Computed values

Q: What does HSE06 on r2SCAN geometries give for a Ga atom (bonded to 4 O; 2.92 Å from the defect) at interstitial H (charge +1; as a hydroxyl; nearest metals Ga at 2.3 Å, Ga at 2.4 Å, Zn at 2.6 Å, Zn at 2.6 Å and Ga at 2.9 Å) in amorphous InGaZnO₄ (a-InGaZnO₄) (remark: such values missed their lab check; a learned potential made the glass)?
A: The quadrupole coupling C_Q of ⁷¹Ga is 15.7 MHz.